Calculated properties

[MACE-MPA-0+D3(BJ) (machine-learned potential)] Ga2AlN3 [P3m1], neutral Ga vacancy (site 1 of 2), 24-atom cell, from the pure elements: defect formation energy = 7.49 eV
[DFT (PBE)] Na3BiO4 [I-42m, No. 121], (100)-oriented surface, 7.9 Å thick: surface energy = 0.70 J/m²